Q: What does r²SCAN on r²SCAN+rVV10 geometries give for a surface O atom (bonded to 2 Zr, and to Hf of the adsorbate; 0.1 Å above the adsorbate-free surface's top heavy atom) beside intact adsorbed HfI4 on ZrO$_{2}$($\bar{1}$11) (monoclinic, clean surface) (0.75 nm⁻² coverage)?
A: The ground-state Bader charge of O is -1.28 e and the Bader atomic charge q(O) in the core-hole final state, hole charge counted is -0.80 e.

Q: What does DFT (r2SCAN) give for Na_Ru in a-Ru$_{72}$B$_{28}$ (unweighted average over sites) (remark: a learned potential made the glass)?
A: The electrons lost by Na according to Bader charge analysis is 0.74 e, the QTAIM atomic volume of Na is 6.2 Å3, the local magnetic moment of Na is 0 μ_B and the separation of the sodium atom from its closest neighbor is 2.40 Å.